First-principles data

[r2SCAN+SOC] monoclinic La₂NSeF [C2/m, No. 12]: calculated band gap = 2.36 eV
[r2SCAN] orthorhombic Ga₆AlAs₇ [Imm2, No. 44]: lattice constant a = 4.009 Å, lattice constant b = 28.06 Å, lattice constant c = 5.668 Å